First-principles data

LuH3 (space group P-3c1), Hf substituting for Lu, 1 in 6 by AM05 (remark: doubtful: it includes the strain energy of another functional's geometry) -> substitutional energy 0.77 eV
tetragonal RaPo₃ (space group P4/mbm, No. 127) by DFT (r2SCAN) -> theoretical widest gap in the density of states around EF 0.882 eV, theoretical gap between the highest occupied and lowest unoccupied levels 0.882 eV
tetragonal Nb₅W₂ (space group I4/mmm, No. 139), (100) facet, film 6.4 angstroms in thickness by hybrid DFT (HSE06) (remark: doubtful: it includes the strain energy of another functional's geometry) -> γ_surf 3.15 J/m^2
cubic VCr₄Al (space group F-43m, No. 216), neutral Vac(V), 24-atom supercell by MS0 -> DOS within ~0.4 eV of EF 0.751 states/eV per atom